At the PET-OMat corrected by r²SCAN, by heating in classical dynamics level, cubic ErF6Fe (Fm-3m) shows a temperature of its mean structure's first change of symmetry in dynamics under a potential corrected by DFT of 225 K.

According to PET-MAD corrected by r²SCAN, by heating in classical dynamics, tetragonal CaN2Zr (I4_1/amd) (temperature: 1600) has a temperature of its mean structure's first change of symmetry in dynamics under a potential corrected by DFT of 700 K.